Calculated properties

| Crystal | Symmetry | Case | Theory | Remark | Result | expt. |
|---|---|---|---|---|---|---|
| Sc2GaAlO6 | R3, #146 | neutral V_O center (site 2 of 2), supercell size: 40 atoms, reference: pure elements | GGA-PBEsol | - | E_form 5.5 eV | - |
| chromium tetraboride | Immm, #71 | (110) surface, 4.8 Å thick film | BLYP | doubtful: it includes the strain energy of another functional's geometry | specific surface energy 1.7 J/m2 | - |
| PtCo2Si6 | Immm, #71 | (001) surface, 11.4 Å thick film | GGA-PBEsol | - | mean distance to the closest neighbouring atom 2.295 Å; film thickness t from the outermost nuclear positions 9.581 Å; minimum interatomic distance 2.236 Å | - |
| Ga3Te2S | C2/m, #12 | - | PBE+D3(BJ) | - | m_h* (harmonic average over directions) 0.383 m_0 | - |
| Zr3CN2 | I4/mmm, #139 | (001) surface, 20.9 Å thick film | GGA-PBE | - | mean distance to the closest neighbouring atom 2.282 Å; film thickness t from the outermost nuclear positions 18.64 Å; minimum interatomic distance 2.179 Å | - |
| ScIn3O6 | R3 | Cd substituting for In (site 2 of 3), 16.7% Cd | GGA-PBEsol | - | total magnetic moment per cell 0.997 μ_B; largest atomic spin magnetic moment 0.144 μ_B | - |
| HfZr3O8 | Immm, #71 | (010) surface, 6.9 Å thick film | r²SCAN | - | EA 3.3 eV | - |
| NaFeAs | P4/nmm | - | LDA | doubtful: it includes the strain energy of another functional's geometry | heat of formation -0.4 eV/atom | - |
| Ge3Si3N8 | P-6 | neutral N vacancy (next to 3 Ge), 28-atom cell, from the pure elements | SevenNet-l3i5 (machine-learned potential) | - | E_form 1.7 eV | - |
| In2Al3AsSb4 | R3m | (11-20) surface, 4.4 Å film | PBE+D3(BJ) | doubtful: it includes the strain energy of another functional's geometry | specific surface energy 0.5 J/m2 | - |
| Cd5S3Se2 | Cm, #8 | P_Se center (site 1 of 2), on 1 of 6 sublattice sites | r²SCAN | doubtful: the moment doesn't fit the electron count, so bands are partly filled on this k-mesh | total magnetic moment per cell 0.556 μ_B; largest atomic spin magnetic moment 0.116 μ_B | - |
| Fe2HfO4 | Fd-3m, #227 | - | PW91 | - | net magnetization 1.1 Bohr magnetons per atom | - |
| wurtzite indium(III) arsenide | P63mc, #186 | (10-10) surface, 15.1 Å thick film | r²SCAN | - | EA 4.5 eV | InAs (zincblende, F-43m): electron affinity 4.9 eV (298 K) |
| As2Te3 | - | sheet | r²SCAN | - | lattice parameter a 4.655 Å; unit-cell edge length b 12.98 Å; z_max − z_min of the atomic positions 3.191 Å | - |
| rutile stannic oxide | P42/mnm, #136 | (001) surface, 8.1 Å thick film | optB86b-vdW | - | ionization potential 6.6 eV | SnO2 (P42/mnm): ionisation energy 7.9 eV (valence band maximum relative to vacuum) |
| alpha-quartz silicon dioxide | - | (0001) surface, 5.5 Å thick film | GGA-PBEsol | - | film thickness t from the outermost nuclear positions 4.515 Å | - |